First-principles data

gaseous TiH2Cl, name: chlorodihydridotitanium by ωB97M-V//ωB97X-D3(BJ) → Ti 3d weight in the hole orbital created by vertical ionization 73 %, Ti 4s weight in the hole orbital created by vertical ionization 15 %, H 1s weight in the hole orbital created by vertical ionization 5 %, contribution from outside the free atoms' occupied shells to the orbital emptied by vertical ionisation 6 %, rms radius of the orbital vacated by ionization without geometry relaxation 1.2 Å